Compound, Space group, Case, Functional, Remark, Result
"HF on F-terminated wurtzite ZnO(10-10), 11.9 F per nm²", -, "coverage 0.75 per nm², reacted: split into F (on Zn) and H (on O), 1 F-H bond opened", RPBE-D3//r2SCAN+rVV10, "not checked against measurements; the surface is metastable, as it has a lower form; other products may be lower", energy change on reactive adsorption of the gas-phase molecule (negative if exothermic) -0.74 eV
"aqueous Si(CH2SiH3)F2-CH2SiH3 + OH⁻ reaction (Si-C bond broken, SiC or SiCO cluster model)", -, "3 extra explicit H2O, [etchant] = 1 M, associative pathway", LC-ωPBE-D3(BJ)/SMD//B3LYP-D4, this method missed its lab check; the change with temperature is unreliable, base-10 logarithm of the per-bond Eyring rate in s⁻¹ at 80 °C and an etchant concentration of 1 mol L⁻¹ -6.4
alpha-phase Al2O3 with a clean exposed (0001) plane, -, "ordered monolayer of the carboxylic acid C13H10O2 (R-COOH → RCOO* + H*, R = biphenyl-4-yl, H* on a surface anion), 2.56 × 10¹⁴ molecules/cm², 1 per cell", BEEF-vdW on rev-vdW-DF2 geometries, this kind of calculation missed its lab check; such changes were mostly too negative, "change in work function after coating, taken as the vacuum-level step with band bending neglected -1.39 eV"
amorphous SiO2 with 4.1 OH per nm², -, "HfCl4 adsorbed on a full inhibitor layer of 2,2,6,6-tetramethyl-3,5-heptanedione (enol) (bound by Hthd + OH* → C11H19O2* + H2O; 1.4 per nm²), less one molecule per cell,, 1.45 nm² cell", HSE06-D3(BJ)//r2SCAN+rVV10, not checked against measurements; one patch of a glass that a learned potential made; the slab has a lower form, "molecular adsorption energy, E(surface + molecule) − E(surface) − E(molecule) -1.55 eV"
am-InGaZnO4, -, "Zn atom (bonded to 4 O; 2.58 Å from the defect) at an O vacancy holding two H (charge +2; as one H on metal and a hydroxyl; the missing O was bonded to 1 Ga and 3 Zn; nearest metals Zn at 1.8 Å, Zn at 1.9 Å, Zn at 2.7 Å, Ga at 3.1 Å and In at 3.4 Å)", DFT-r2SCAN, "not checked against measurements; a learned potential made the glass; without the cell's charged background, about 0.2 eV higher per unit of positive charge; with the core hole its sign may differ", "ΔEB(Zn 1s, initial state) with respect to the pristine-film Zn average 0.04 eV; Zn 1s BE shift (initial state only, same atom, defective minus pristine) 0.36 eV"
surface reaction SiBr3CH3_ads → SiBr2CH3_ads + Br_ads on single-crystal Mo(110), -, -, harmonic transition-state theory on r2SCAN+rVV10//rev-vdW-DF2, the same calculation in rev-vdW-DF2 missed its lab check on barriers; further bonds break past the saddle, "base-10 logarithm of the forward reaction rate constant in s⁻¹ at 200 °C 12.4; base-10 logarithm of the forward reaction rate constant in s⁻¹ at 300 °C 12.5; base-10 logarithm of the forward reaction rate constant in s⁻¹ at 400 °C 12.5; log10 of the reverse rate constant in s⁻¹ at 300 °C, per site at unit coverages -0.1; log10 of the probability of reaction per surface impingement from the gas at 300 °C 0.0"
"(100) surface of Si0.5Ge0.5 whose dimers each carry OH on silicon and H on germanium, on alternate sides of the row", -, "etch step (*Ge)2(*GeH)Si(OH) + HBr(g) → (*Ge)2(*GeH)SiBr + H2O(g) (HBr replacing OH), fourfold-coordinated Si, initially 1.66 Å from O and 2.39/2.39/2.46 Å from its Ge neighbors, 1.66 Å bond dissociates, 1.22 nm² simulation cell", HSE06-D3(BJ)//r2SCAN+rVV10 with a ωB97M-V cluster correction, r2SCAN+rVV10 missed its lab check on barriers; one random arrangement of the alloy, activation energy Ea with respect to the adsorbed reactant state 0.63 eV; E(TS) − E(separated reactants) 0.24 eV; reverse activation energy relative to the adsorbed products 0.96 eV
magnesium monoxide (MgO), -, "pair made of an O-site vacancy and B at the Mg position, charge +3, Cs symmetry, local vibrational mode: the 2nd highest of 4", DFT-r2SCAN, -, fraction of the mode's kinetic energy localized on the defect's B atom 0.73; proportion of the vibrational mode's kinetic energy carried by an O neighbour 1.41 Å away from the B of the defect (greater share of 2 such neighbours) 0.12; fraction of the mode's kinetic energy on an O atom 1.41 Å from the defect's B (smaller fraction of 2 such atoms) 0.11; tilt of the defect B atom's oscillation direction away from ⟨110⟩ 1 deg
"Si(100)-2×1:H, with a single H on every dimer atom", -, "reaction Si-H* + RuCpEt(CO)2 → Si-RuEt(CO)2* + CpH (RuCpEt(CO)2 = dicarbonyl(cyclopentadienyl)(ethyl)ruthenium), surface cell area 1.18 nm², p = 10 Pa", transition-state theory on optB88-vdW//r2SCAN+rVV10, r2SCAN+rVV10 missed its lab check on sticking probabilities, "log10 of the site-normalised net rate (s⁻¹) at 150 °C, parallel reactions not considered -14.0; log10 of the site-normalised net rate (s⁻¹) at 250 °C, parallel reactions not considered -11.4; log10 of the site-normalised net rate (s⁻¹) at 350 °C, parallel reactions not considered -9.6; log10 of the site-normalised net rate (s⁻¹) at 450 °C, parallel reactions not considered -8.3"
tetragonal magnesium difluoride, -, B at the Mg position, r2SCAN with HSE06 band edges, a further charge may be stable; this method missed its lab check, "maximum stable charge state, q_max 1 e; minimum stable charge q_min -1 e"
amorphous 1:1:2 indium-gallium-zinc oxide, -, "O atom (bonded to 3 In and 1 Zn at 2.12 to 2.21 Å), defect-free quenched configuration #6", DFT-r2SCAN, such values missed their lab check; a learned potential made the glass, ¹⁷O quadrupolar coupling constant C_Q 2.64 MHz; quadrupolar asymmetry parameter ηQ 0.35
SiHF3(ads) → SiHF2(ads) + F(ads) on Si-terminated Mo3Si(110), -, -, optB88-vdW//rev-vdW-DF2, the same calculation in rev-vdW-DF2 missed its lab check, energy barrier for the surface reaction from the adsorbed initial state 0.73 eV; ETS relative to the gas-phase reactant 0.00 eV
CH3C adlayer on the Si/Ti-terminated C54-TiSi2(131) surface (a < b < c), -, slab cell with a surface area of 1.11 nm², rev-vdW-DF2, -, WF at 3.6 per nm² 3.73 eV; average Bader charge per adsorbate at a coverage of 3.6 nm⁻² -1.53 e; WF at 5.4 per nm² 3.52 eV; average Bader charge per adsorbate at a coverage of 5.4 nm⁻² -1.63 e; WF at 7.2 per nm² 3.50 eV; average Bader charge per adsorbate at a coverage of 7.2 nm⁻² -1.61 e
CH3C(CH2)CH3 on Mo/N-terminated β-Mo2N(001), -, -, optB88-vdW//rev-vdW-DF2, the same calculation in rev-vdW-DF2 missed its lab check on binding energies, "harmonic ΔG_ads at 200 °C, 10 Pa -0.15 eV; harmonic ΔG_ads at 300 °C, 10 Pa 0.11 eV; harmonic ΔG_ads at 400 °C, 10 Pa 0.38 eV"
gas-phase abstraction Rh(Me-amd)(CO)2 + H → Rh(CH3NC(CH3)NCH2)(CO)2 + H2, -, "Me-amd: N,N'-dimethylacetamidinate", transition-state theory with Eckart tunneling on PW6B95-D3(BJ)//ωB97X-D3(BJ), not checked against measurements, decadic logarithm of the reaction rate constant in cm³ per molecule per second at 100 °C in the high-pressure limit -11.4; decadic logarithm of the reaction rate constant in cm³ per molecule per second at 200 °C in the high-pressure limit -11.3; decadic logarithm of the reaction rate constant in cm³ per molecule per second at 300 °C in the high-pressure limit -11.2; decadic logarithm of the reaction rate constant in cm³ per molecule per second at 400 °C in the high-pressure limit -11.1
gaseous NiMe2, -, name: dimethylnickel, B2GP-PLYP-D3(BJ)//ωB97X-D3(BJ), not checked against measurements; the double hybrid and the other functionals disagree; a ground state's spin is unsure; spin-contaminated; an electronic state is unsure, vertical electron affinity (VEA) 0.38 eV
a 6-atom Ru cluster on monolayer 1T-PtSe2, -, "lowest form found, unreacted with the surface", r2SCAN+rVV10, this method missed its lab check; rests on an intact structure that is metastable against reacting with the surface, "cluster binding energy per atom vs. separated adatoms on the surface (positive = bound) 1.11 eV; single-atom removal energy, referenced to an isolated adatom on the surface 1.97 eV; ΔE per atom relative to bulk metal 2.53 eV; per-atom atomisation energy of the adsorbed cluster into gas-phase atoms, leaving the clean slab 4.14 eV; energy to split into supported clusters of 4 and 2 atoms 3.38 eV; energy to split into supported clusters of 3 and 3 atoms 3.53 eV"
zinc-blende GaN doped with 12.5% Zn on the cation sublattice and compensated by 4.17% vacancies on the N sublattice, -, "0 GPa, Ga42Zn6N46 quasirandom supercell, single configuration", r2SCAN+rVV10, -, volume per cation site 23.05 Å3
amorphous 3:1:1 indium-gallium-zinc oxide, -, "Zn atom (bonded to 4 O; 2.85 Å from the defect) at interstitial H (charge +1; as a hydroxyl; nearest metals Ga at 2.4 Å, Zn at 2.7 Å, Zn at 2.8 Å, Zn at 2.9 Å and Ga at 3.0 Å)", LAK on r2SCAN geometries, such values missed their lab check; a learned potential made the glass, nuclear quadrupole coupling constant C_Q of ⁶⁷Zn 29.0 MHz
niobium trisulphide-HP, "P21/m, no. 11", "r2SCAN-relaxed structure, b < a < c", LAK, "without dispersion, so weakly bound layers or chains may lie too far apart", ρ0λ from the directionally averaged conductivity in the constant-mean-free-path approximation 67.1 ×10⁻¹⁶ Ω m²
monoclinic HfO2, P21/c, "Ti on Hf's site next to interstitial H, in its lowest form at each charge", DFT-HSE06, the supercell may bias an open shell's anisotropy; not checked against measurements, "thermodynamic transition level ε(+1/0) relative to the valence band maximum at a hydrostatic volumetric strain of -1.5% 3.346 eV; thermodynamic transition level ε(+1/0) relative to the valence band maximum at a hydrostatic volumetric strain of +1.5% 3.305 eV; defect level E(+1/0) − Ev, (001) biaxial strain of -2% 3.574 eV; defect level E(+1/0) − Ev, (001) biaxial strain of +2% 3.181 eV; thermodynamic transition level ε(+1/0) relative to the valence band maximum, uniaxial stress along [100] giving -1% strain 3.376 eV; thermodynamic transition level ε(+1/0) relative to the valence band maximum, uniaxial stress along [100] giving +1% strain 3.263 eV"
gas-phase reaction Ni(hfac)2 + H2O → Ni(OH)(hfac) + Hhfac, -, hfac: hexafluoroacetylacetonato, r2SCAN-D4//PBE0-D3(BJ), not checked against measurements; a ground state's spin is unsure, reaction enthalpy at 298 K 122.6 kJ mol⁻¹
oxygen vacancy near the a-HfO2/a-InGaZnO4 interface, -, "0.5 Å into the amorphous InGaZnO4 from interface 2, total charge 0, reaction: the O vacancy + H2 → 2 H on its cations", HSE06 + transition-state theory with a kT/h prefactor, one path at one site in one model; the H2 is bound to the site; not checked against measurements, log10 of the ZPE-corrected reverse rate constant in s⁻¹ at 125 °C 4.0; log10 of the ZPE-corrected reverse rate constant in s⁻¹ at 400 °C 7.9
tetragonal (P42/nmc) Hf0.5Zr0.5O2 with Al on 6.25% of the cation sites and compensating vacancies on 1.56% of the O sites, -, "clamped to the polar phase's (111) plane at -3% biaxial strain, in its own lowest orientation, one quasi-random Hf15Zr15Al2O63 cell", DFT-r2SCAN, "the same calculation in r2SCAN+rVV10 missed its lab check; the tetragonal cell is distorted, and is tetragonal only on average", energy relative to the antipolar Pbca film -51.4 meV per formula unit